the reaction MoI* + H* → Mo* + HI* on Si-terminated hexagonal MoSi2(10-11) by rev-vdW-DF2 -> length of the breaking Mo-I bond in the transition state 4.60 Å, iodine-hydrogen distance in the activated complex (bond being formed) 1.65 Å, imaginary frequency of the transition state (magnitude, rigid slab) 115 cm⁻¹, net adsorbate charge at the transition state from Bader analysis -0.01 e, ΔZPE‡ (forward) -0.06 eV
*MoI₂ → *MoI + *I on Mo₃Si(110) (Si-terminated) by rev-vdW-DF2 -> length of the breaking Mo-I bond in the transition state 3.88 Å, imaginary frequency of the transition state (magnitude, rigid slab) 29 cm⁻¹, net adsorbate charge at the transition state from Bader analysis -0.29 e, ΔZPE‡ (forward) -0.01 eV
elementary step Mo(NH₂)(HI)* → Mo(NH₂)* + HI* on the Mo/N termination of β-Mo₂N(001) by rev-vdW-DF2 -> length of the breaking Mo-I bond in the transition state 3.38 Å, imaginary frequency of the transition state (magnitude, rigid slab) 41 cm⁻¹, net adsorbate charge at the transition state from Bader analysis -0.29 e, ΔZPE‡ (forward) -0.02 eV
*MoI₂ → *MoI + *I over Mo(110) by rev-vdW-DF2 -> length of the breaking Mo-I bond in the transition state 3.89 Å, imaginary frequency of the transition state (magnitude, rigid slab) 41 cm⁻¹, net adsorbate charge at the transition state from Bader analysis -0.76 e, ΔZPE‡ (forward) 0.00 eV